Calculated properties

| compound | space group | system | method | remark | result |
|---|---|---|---|---|---|
| reaction CN* → C* + N* on Si-terminated C54-TiSi2(111) | - | - | harmonic transition-state theory on rev-vdW-DF2 | this method missed its lab check on barriers; the surface itself rearranges | log10 of the forward rate constant in s⁻¹ (200 °C) 2.5; log10 of the forward rate constant in s⁻¹ (300 °C) 4.4; log10 of the forward rate constant in s⁻¹ (400 °C) 5.7; log10 of the backward rate constant in s⁻¹ (300 °C, per site at unit coverages) -6.4 |
| gaseous PFCl2 | - | - | PBE0-D3(BJ) | - | dipole moment 0.70 D; HOMO energy -8.47 eV; calculated HOMO-LUMO gap 7.13 eV; zero-point energy 16.0 kJ/mol; standard entropy at 298 K 309 J/(mol K); harmonic wavenumber of the strongest infrared band 516 cm-1 |
| vacuum-separated HfO2 (100) slab containing 6 cation layers and constructed from the monoclinic structure (space group P21/c) | - | adsorbate density 1 HF/27 Å² on each face | one-shot HSE06 on r2SCAN+rVV10 orbitals and geometries | not checked against measurements; sensitive to the arrangement of H; the k-mesh can miss a band edge | electron affinity (from the bulk band edge, mean of both faces) 3.29 eV |
| third transition state in the aqueous cleavage of the Si-O bond of Si(OH)3-OCH3 (a cluster model of deposited SiO2) by HF2⁻ | - | 3 further explicit waters, etchant at 1 mol/L, associative path; at this point: Si-O breaks | B3LYP-D4/C-PCM | - | Si-O distance (bond to the leaving group) 2.198 Å; magnitude of the imaginary frequency 105 cm-1 |
| α-quartz SiO2 | P3221 | Al on Si's site, charge +1, spin 1, about C2 symmetry, nucleus: Si with 4 O at 1.60 to 1.61 Å, 3.73 Å from the atom with the most spin, mean of 2 alike | DD-PBE0 on HSE06 geometries | HSE06, which gave the structure, may spread the hole too far; the isotropic part lacks core polarization | isotropic ²⁹Si hyperfine coupling a 1.01 MHz; axial ²⁹Si hyperfine coupling b (A∥ = a + 2b) -0.23 MHz |
| amorphous indium gallium zinc oxide with an atomic ratio of In:Ga:Zn = 2:1:2 | - | Ga atom (neighbours O at 1.85, 1.86, 1.89 and 1.89 Å; nearest metal In at 3.02 Å; 2.02 Å from the defect) at an O vacancy (charge +1; the missing O was bonded to 1 In and 2 Ga; nearest metals Ga at 1.6 Å, Ga at 2.0 Å, In at 2.5 Å, Zn at 3.4 Å and Zn at 3.5 Å) | DFT (r2SCAN) | a learned potential made the glass; the structure isn't a minimum in HSE06; it may ionize in a larger cell; this form is never the stable one in HSE06 | net s spin on the atom (in its PAW sphere) -0.001 electrons; net p spin on the atom (in its PAW sphere) 0.000 electrons; net d spin on the atom (in its PAW sphere) 0.004 electrons |
| GaN in the flat-layer P6_3/mmc-type hexagonal structure (planarity imposed), with Mg on 25% and Zr on 25% of cation sites | - | stress-free, Ga24Mg12Zr12N48 SQS supercell, one configuration | HSE06 on r2SCAN+rVV10 geometries | not checked against measurements | energy relative to the wurtzite phase 122.9 meV per formula unit |
| the reaction SiF(CH3)3* → SiF(CH3)2* + CH3* on Mo(110) | - | - | RPBE//rev-vdW-DF2 | a lower path, on which other bonds change too, may exist | energy of the transition state relative to the gas-phase reactant 1.97 eV |